Calculated properties

According to HSE06, WRh2Al3 (P4/mmm) has an electronic density of states near the Fermi level (within about 0.2 eV) of 0.413 states/eV per atom.

According to PET-OMAD-S (machine-learned potential), InGaPAs (P3m1) ((10-10)-plane biaxial strain: +1.6%) has a min. optical phonon freq. at Γ (imag. as negative) of 32.30 cm⁻¹.